DFT results

With PET-OMat-S (machine-learned potential), we obtain for SnGe2STe2(010) surface in Cm (6.3-Å-thick slab) a surface energy of 0.34 J/m2.
In the lab, the (110) surface of GaAs (F-43m) shows a surface energy of 0.86 J/m² (zinc-blende, (110) face). With PBEsol+D3(BJ), we obtain for GaAs(110) surface (8.0-Å-thick slab) (remark: doubtful: it includes the strain energy of another functional's geometry) a surface energy of 0.95 J/m2.
With DFT (PBEsol), we obtain for ZrSiC2(10-10) surface in P63mc (8.5-Å-thick slab) a surface energy of 1.31 J/m2.
With MACE-MPA-0 (machine-learned potential), we obtain for AlZnMn2(110) surface in P4/mmm (3.8-Å-thick slab) a surface energy of 1.71 J/m2.
With DFT (PBE), we obtain for the (010) surface of Ta2WMo3 in Amm2 (6.9 Å film) a surface energy of 2.83 J/m2.
Calculations on TiN(110) surface (9.0-Å-thick slab) with WC (remark: doubtful: it includes the strain energy of another functional's geometry) yield a surface energy of 3.01 J/m2.
With PW91, we obtain for chalcopyrite GaCuSe2(110) surface in I-42d (3.9-Å-thick slab) (remark: doubtful: it includes the strain energy of another functional's geometry) a surface energy of 0.34 J/m2.
Calculations on CuPt-type In0.5Al0.5P(11-20) surface (4.0-Å-thick slab) with DFT-LDA (remark: doubtful: it includes the strain energy of another functional's geometry) yield a surface energy of 0.74 J/m2.
With r2SCAN meta-GGA, we obtain for hexagonal La2O3(0001) surface (12.1-Å-thick slab) a surface energy of 0.80 J/m2.
With DFT (PBE), we obtain for ReSTe(001) surface in F-43m (5.0-Å-thick slab) (remark: doubtful: it includes the strain energy of another functional's geometry) a surface energy of 0.51 J/m2.
Calculations on TaTiC2(11-20) surface in R-3m (9.3-Å-thick slab) with DFT (PBE) (remark: doubtful: it includes the strain energy of another functional's geometry) yield a surface energy of 3.69 J/m2.
With EAM (force field), we obtain for the (10-10) surface of CuAl3 in P-3m1 (4.8 Å film) a surface energy of 0.98 J/m2.
With PET-MAD-S 1.6 (machine-learned potential), we obtain for CoPtO2(11-20) surface in R-3m (7.1-Å-thick slab) a surface energy of 2.09 J/m2.
In the lab, Ta (bcc, Im-3m) shows a mean surface energy of 2.9 J/m² (best value, extrapolated to 0 K). Calculations on alpha-Ta(001) surface (16.4-Å-thick slab) with AM05 (remark: doubtful: it includes the strain energy of another functional's geometry) yield a surface energy of 2.76 J/m2.
Calculations on wurtzite CdSe(10-10) surface (3.8-Å-thick slab) with DFT (PBE) yield a surface energy of 0.20 J/m2.
With r2SCAN meta-GGA, we obtain for Sn8AuPd(100) surface in C222 (6.6-Å-thick slab) a surface energy of 0.42 J/m2.